Computed values

HSE06-D3(BJ)//r²SCAN+rVV10 gives the reaction N-H* + WF6 → N-WF5* + HF (first ligand exchange) on SiO2(101) (α-cristobalite, 4.9 NH2/nm²) (computational cell spanning 1.63 nm^2) (remark: r2SCAN+rVV10 missed its lab check on barriers; the surface is metastable, as it has a lower form) an activation barrier (from the adsorbed state) of 0.74 eV, a transition-state energy (relative to the separated reactants) of -0.14 eV, a reverse barrier (from an intermediate) of 0.53 eV and an overall barrier (largest rise from any state to a later one, desorption included) of 0.96 eV.